DFT results

Within r2SCAN, monoclinic Au2AsPS8 (C2) is found to have a volume per atom of 23.9 A^3/atom. tetragonal Cs2SbOF5 (I4mm) was studied in PBEsol, where its K_0 equals 14 GPa. MnGeF6 (P-1) was studied in vdW-DF2, where its maximum site-projected spin moment equals 4.541 μB. Within PBEsol, SrHgSi (P63/mmc) (+1.6% uniaxial strain along [0001]) is found to have a lowest Γ-point phonon frequency excluding acoustic modes (imaginary reported as negative) of 47.01 cm⁻¹. Within AM05, tetragonal ZnLiNO4 (I-4) is found to have a lowest Γ-point phonon frequency excluding acoustic modes (imaginary reported as negative) of 115.8 cm⁻¹. Within PET-OMAD-S (machine-learned potential), trigonal SnTi2Ba3O9 (P-3m1) is found to have a lowest Γ-point phonon frequency excluding acoustic modes (imaginary reported as negative) of 75.17 cm⁻¹. Within PBEsol, hexagonal Ca3BSbO3 (P6_3/mmc) is found to have a K_0 of 65 GPa. Within AM05, tetragonal Al3P2As (P-4m2) is found to have an electron band mass of 0.31 mₑ.